Computed values

compound	symmetry	system	functional	remark	result	experiment
SnTiS2Se2	P-1	-	HSE06+D3(BJ)	-	DOS within ~0.4 eV of E<sub>F</sub> 0.101 states/eV per atom	-
L10 NiFe	-	-	DFT-LDA	-	DOS within ~0.4 eV of E<sub>F</sub> 0.993 states/eV per atom; degree of spin polarisation around E<sub>F</sub> -2.17 %; maximum atom-resolved spin moment 2.300 Bohr magnetons	Fe0.5Ni0.5 (alloy, Fm-3m): ordered moment = 2.6 μB (for Fe, neutron diffraction and magnetometry)
tetragonal RbO<sub>8</sub>	P4/mmm	neutral oxygen interstitial, supercell size: 36 atoms	HSE06+D3(BJ)	-	DOS within ~0.4 eV of E<sub>F</sub> 0.392 states/eV per atom	-
(110)-oriented monoclinic MoNiB<sub>2</sub> surface	P2<sub>1</sub>/m	thickness t = 11.6 Å	mBEEF	-	calculated band gap 0.0 eV	-
Fe3Si	Fm-3m	V substituting for Fe (next to 8 Fe), 1 in 24	PBEsol+DMFT	-	largest local d moment surviving at long times in the paramagnet 2.312 Bohr magnetons; maximum equal-time d-shell moment 2.586 Bohr magnetons	-
(100)-oriented monoclinic Bi<sub>3</sub>Sb<sub>2</sub>Te<sub>2</sub> surface	C2/m	thickness t = 21.6 Å	r2SCAN meta-GGA	-	average nearest-neighbor distance ⟨d<sub>NN</sub>⟩ 2.989 Å; height difference between the highest and lowest nuclei in the film 20.14 Å; minimum nearest-neighbour distance 2.901 Å	-
cubic Zr<sub>3</sub>Zn<sub>3</sub>N	Fd-3m	vanadium-for-zirconium substitution, 1 out of 12	MACE-MPA-0 (machine-learned potential)	-	energy of substitution 1.0 eV	-
Ca3Ir2B	C2/c	-	PET-OMat-S (machine-learned potential)	-	V/N 22 A^3/atom	-
WSeS	Cm	-	r2SCAN meta-GGA	doubtful: it includes the strain energy of another functional's geometry	ΔE<sub>mix</sub> vs. R3m WS<sub>2</sub> and R3m WSe<sub>2</sub> -0.081 meV per atom	-
(100)-oriented tetragonal Rh<sub>3</sub>Al surface	I4/mmm	thickness t = 3.8 Å	DFT (PBEsol)	-	DOS within ~0.2 eV of E<sub>F</sub> 1.519 states/eV per atom	-
(110)-oriented tetragonal TiVCrMn surface	P4mm	thickness t = 10.2 Å	HSE06 hybrid DFT	-	calculated band gap 0.0 eV	-
monoclinic silicon pyrophosphate	P2<sub>1</sub>/c	neutral oxygen interstitial, pure-element reservoirs, 40-atom supercell	r2SCAN+D3(BJ)-ATM	-	formation energy 3.1 eV	-
orthorhombic Y<sub>2</sub>Sc<sub>3</sub>In<sub>3</sub>N<sub>8</sub>	Cmm2	neutral nitrogen monovacancy (next to 3 In, 1 Sc and 2 Y), pure-element reservoirs, 32-atom supercell	GAM	doubtful: it includes the strain energy of another functional's geometry	formation energy 1.0 eV	-
tetragonal Nb<sub>2</sub>RhCo<sub>2</sub>	P4/mbm	-	r2SCAN meta-GGA	-	V/N 14 A^3/atom	-
tetragonal LaNi<sub>4</sub>Ge<sub>2</sub>	I4/mcm	-	HSE06 hybrid DFT	-	calculated band gap 0.0 eV	-
monoclinic zinc sulphide	Cm	carbon-for-sulfur substitution (site 4 of 5), 1 out of 20	r2SCAN meta-GGA	doubtful: the moment doesn't fit the electron count, so bands are partly filled on this k-mesh	net spin magnetic moment per cell 1.778 Bohr magnetons; maximum atom-resolved spin moment 0.766 Bohr magnetons	-
monoclinic V<sub>5</sub>Se<sub>2</sub>S<sub>2</sub>	C2/m	-	DFT (PBEsol)	-	min. optical phonon freq. at Γ (imag. as negative) 141.4 cm^-1	-
(100)-oriented tetragonal AgCuAl surface	I4mm	thickness t = 6.3 Å	r2SCAN meta-GGA	-	average nearest-neighbor distance ⟨d<sub>NN</sub>⟩ 2.536 Å; height difference between the highest and lowest nuclei in the film 4.625 Å; minimum nearest-neighbour distance 2.440 Å	-
rhombohedral InSnSb	R3m	thallium-for-indium substitution (site 1 of 2), 1 out of 8	r2SCAN+SOC	-	DOS within ~0.4 eV of E<sub>F</sub> 0.393 states/eV per atom	-
(010)-oriented double perovskite Sr<sub>2</sub>YSbO<sub>6</sub> surface	-	thickness t = 8.8 Å	SG4	doubtful: it includes the strain energy of another functional's geometry	surface energy σ 1.2 J/m2	-
monoclinic TaNbMo<sub>2</sub>Se<sub>8</sub>	Cm	-	DFT-LDA	doubtful: it includes the strain energy of another functional's geometry	E<sub>form</sub> -0.8 eV/atom	-
(110)-oriented tetragonal Ti<sub>3</sub>Ta<sub>2</sub>Ru<sub>4</sub>Co surface	P4mm	thickness t = 8.6 Å	DFT (PBEsol)	-	DOS within ~0.2 eV of E<sub>F</sub> 0.764 states/eV per atom	-
monoclinic Cr<sub>2</sub>Ti<sub>4</sub>TaNbN<sub>8</sub>	C2/m	-	DFT (PBEsol)	-	magnetic moment 0.2 μB per atom	-
rhombohedral IGZO	R3m	gold-for-zinc substitution, 1 out of 4	DFT (PBEsol)	-	energy of substitution 4.8 eV	-